MgNi2F6 (P-31m), at 300 K by r²SCAN+U → a-axis phonon thermal conductivity κ$_{ph}$ 12 W m⁻¹ K⁻¹, b-axis lattice thermal conductivity 12 W m⁻¹ K⁻¹, lattice thermal conductivity along the c axis 9.6 W m⁻¹ K⁻¹
Ca2Al2O5 (Ima2), electrons by HSE06 + spin-orbit coupling → S at carrier concentration 1e+18 cm⁻³ and T = 900 K -541 μV/K, S at carrier concentration 1e+19 cm⁻³ and T = 900 K -344 μV/K, S at carrier concentration 1e+20 cm⁻³ and T = 900 K -162 μV/K
LaScGe2O7 (C2) by r2SCAN → La-projected mean phonon frequency 134 cm^-1, Sc-projected mean phonon frequency 281 cm^-1, Ge-projected mean phonon frequency 299 cm^-1, O-projected mean phonon frequency 446 cm^-1
monoclinic Ba$_{6}$TeSe$_{3}$S$_{2}$ (C2/m) by r²SCAN + spin-orbit coupling → undoped Seebeck coefficient at 900 K in the density-of-states scattering model -434 μV/K